DFT results

crystal, case, functional, remark, energy of the triplet relative to the broken-symmetry singlet [kJ/mol]
gaseous Ni(acac)2, acac: acetylacetonate, PBE0-D3(BJ), a ground state's spin is unsure, 0.8